Computed values

Zr4Si5Ge3 (space group Cm) / DFT-r2SCAN (remark: doubtful: it includes the strain energy of another functional's geometry) / formation energy referenced to the Cmcm phases of ZrGe2 and ZrSi2 11.98 meV/atom